Calculated properties

| crystal | space group | system | method | remark | enthalpy of formation [eV per atom] |
|---|---|---|---|---|---|
| KGdS2 | #166 | - | r2SCAN | doubtful: it includes the strain energy of another functional's geometry | -2.1 |
| NbWGa | #107 | - | PBEsol+SOC | doubtful: it includes the strain energy of another functional's geometry | -0.1 |
| CsRbCd2Sb2 | #99 | - | r2SCAN | - | -0.5 |
| Pt2B | #123 | - | r2SCAN-L | doubtful: it includes the strain energy of another functional's geometry | 0.0 |
| NaLiTa2O6 | R3 | 1 + 1 superlattice | r2SCAN | - | -2.9 |
| Ba4ZnCd | #129 | superlattice with 2/2 periodicity | PET-OMAD-S (machine-learned potential) | - | -0.1 |
| Y2Co3Ru3Ni4 | #191 | superlattice with 2/2 periodicity | PET-OMat-S (machine-learned potential) | - | -0.1 |
| ScZrN2 | P4/mmm | - | RPA@r2SCAN | - | -2.0 |
| Nb2Ti2MoWCo2 | #99 | superlattice with 1/1 periodicity | LDA | doubtful: it includes the strain energy of another functional's geometry | -0.1 |
| Sc2BiSb | #156 | superlattice with 4/4 periodicity | HSE06 | doubtful: it includes the strain energy of another functional's geometry | -1.0 |
| La2FeRuAl6 | P4/mmm | 1 + 1 superlattice | N12 | - | -0.6 |
| Rb2SrCaP2 | #115 | - | HSE06 | - | -0.8 |
| Ca2SnPbAsP | #99 | superlattice with 1/1 periodicity | r2SCAN | - | -0.8 |
| Mo2W2Ir2PtAg | #6 | superlattice with 2/2 periodicity | SevenNet-0 (machine-learned potential) | - | -0.2 |
| Ir4In3Pb3 | #10 | superlattice with 1/1 periodicity | HSE06 | - | 0.0 |
| Hf4GaSn | P4/mcc | 1 + 1 superlattice | MS-B86bl | doubtful: it includes the strain energy of another functional's geometry | -0.4 |
| TaMo3 | P4/mmm | - | optB86b-vdW | - | -0.1 |
| orthorhombic TiPd martensite | - | - | RPA@PBEsol | doubtful: it includes the strain energy of another functional's geometry | -0.6 |
| Ti3Pt | #221 | - | HSE06 | doubtful: it includes the strain energy of another functional's geometry | -0.5 |
| AgAuCu4 | #12 | superlattice with 2/2 periodicity | PBEsol | - | 0.0 |
| ScAgCdP2 | #156 | - | RPA@r2SCAN | - | -0.6 |
| Rb2Pt3Se2S2 | #42 | superlattice with 1/1 periodicity | optB88-vdW | - | -0.8 |
| WBC | P2/m | 1 + 1 superlattice | PBEsol | - | 0.0 |
| SrCaPd2Ga | #3 | superlattice with 2/2 periodicity | HSE06 | doubtful: it includes the strain energy of another functional's geometry | -0.8 |
| BaGa3Ge | #107 | - | PET-MAD-S 1.6 (machine-learned potential) | - | -0.5 |
| MgYCuAs2 | #156 | - | RPA@r2SCAN | - | -1.0 |
| TaIrRhZn | #119 | - | SCAN | doubtful: it includes the strain energy of another functional's geometry | -0.7 |
| Zr2PdAuGa2 | #187 | superlattice with 1/1 periodicity | PBEsol | - | -0.7 |
| Ir3SiGe | #13 | superlattice with 2/2 periodicity | PBEsol | - | -0.4 |
| Ta6WIr5 | #65 | - | PBEsol | - | -0.4 |
| Ag2AlGaS4 | #17 | superlattice with 2/2 periodicity | WC | doubtful: it includes the strain energy of another functional's geometry | -0.6 |
| Y2CSe | #160 | - | PET-OMat-S+D3(BJ) (machine-learned potential) | - | -1.2 |